First-principles data

compound	space group	case	method	remark	nearest-neighbor As-N distance (charge state -5) [angstrom]	displacement of As from the lattice site in charge state -5 [angstrom]
alpha-Si3N4	P31c	As on Si's site, on the 6c site with 4 N neighbours at a mean 1.74 Å	HSE06	this charge state isn't settled	1.89	2.79